DFT results

r2SCAN+rVV10 run on SiCaON glass (29 at.% Si, 13 at.% Ca, 31.9 at.% O and 26.1 at.% N) (remark: a learned potential made the glass) finished: electronic dielectric constant = 3.26, static dielectric constant = 9.38
r2SCAN+rVV10 run on aluminum silicon oxide glass (Al0.82Si0.18O1.59) (remark: a learned potential made the glass) finished: electronic dielectric constant = 2.71, static dielectric constant = 8.25
r2SCAN+rVV10 run on amorphous In74Si18Sn8 oxide (remark: a learned potential made the glass) finished: electronic dielectric constant = 3.98, static dielectric constant = 16.1
r2SCAN+rVV10 run on amorphous Ti83Bi17 oxide (remark: a learned potential made the glass) finished: electronic dielectric constant = 5.74, static dielectric constant = 35.7
r2SCAN+rVV10 run on hafnium niobium oxide glass (Hf0.92Nb0.08O2.04) (remark: a learned potential made the glass) finished: electronic dielectric constant = 4.54, static dielectric constant = 20.3
r2SCAN+rVV10 run on gallium tin indium zinc oxide glass (Sn/(Ga+Sn+In+Zn) = 0.28, In/(Ga+Sn+In+Zn) = 0.22, Zn/(Ga+Sn+In+Zn) = 0.21) (remark: a learned potential made the glass) finished: electronic dielectric constant = 4.12, static dielectric constant = 13.3
r2SCAN+rVV10 run on zirconium aluminum oxide glass (Al/(Zr+Al) = 0.47) (remark: a learned potential made the glass) finished: electronic dielectric constant = 3.96, static dielectric constant = 18.3
r2SCAN+rVV10 run on silicon lanthanum titanium oxide glass (La/(Si+La+Ti) = 0.19, Ti/(Si+La+Ti) = 0.14) (remark: a learned potential made the glass) finished: electronic dielectric constant = 2.81, static dielectric constant = 8.58
r2SCAN+rVV10 run on SiBON glass (35.7 at.% Si, 4 at.% B, 25.9 at.% O and 34.4 at.% N) (remark: a learned potential made the glass) finished: electronic dielectric constant = 3.29, static dielectric constant = 6.54
r2SCAN+rVV10 run on AlSiBON glass (27.8 at.% Al, 8.1 at.% Si, 6.8 at.% B, 35.5 at.% O and 21.8 at.% N) (remark: a learned potential made the glass) finished: electronic dielectric constant = 3.24, static dielectric constant = 8.22
r2SCAN+rVV10 run on zinc gallium oxide glass (Zn0.8Ga0.2O1.1) (remark: a learned potential made the glass) finished: electronic dielectric constant = 4.05, static dielectric constant = 12.1
r2SCAN+rVV10 run on amorphous Al55Ge40Si5 oxide (remark: a learned potential made the glass) finished: electronic dielectric constant = 2.93, static dielectric constant = 9.06
r2SCAN+rVV10 run on SiYAlON glass (21.8 at.% Si, 13.9 at.% Y, 1.9 at.% Al, 53.1 at.% O and 9.4 at.% N) (remark: a learned potential made the glass) finished: electronic dielectric constant = 3.15, static dielectric constant = 9.85
r2SCAN+rVV10 run on silicon boron aluminum lithium oxide glass (B/(Si+B+Al+Li) = 0.25, Al/(Si+B+Al+Li) = 0.1, Li/(Si+B+Al+Li) = 0.09) (remark: a learned potential made the glass) finished: electronic dielectric constant = 2.16, static dielectric constant = 4.18
r2SCAN+rVV10 run on silicon phosphorus oxide glass (Si0.79P0.21O2.105) (remark: a learned potential made the glass) finished: electronic dielectric constant = 2.22, static dielectric constant = 4.29
r2SCAN+rVV10 run on tantalum titanium silicon lanthanum oxide glass (Ti/(Ta+Ti+Si+La) = 0.3, Si/(Ta+Ti+Si+La) = 0.21, La/(Ta+Ti+Si+La) = 0.05) (remark: a learned potential made the glass) finished: electronic dielectric constant = 4.09, static dielectric constant = 17.6